We ran DD-PBE0 on HSE06 geometries on Ag on Zn's site next to F on O's site in wurtzite ZnO in P63mc (charge +1, spin 1/2, about Cs symmetry, nucleus: Zn with 4 O at 1.96 to 1.98 Å, 3.53 Å from the atom with the most spin) and found that its quadrupole coupling eQVzz/h of ⁶⁷Zn is 3.18 MHz and its net spin on the atom (in its Voronoi cell) is 0.005 electrons.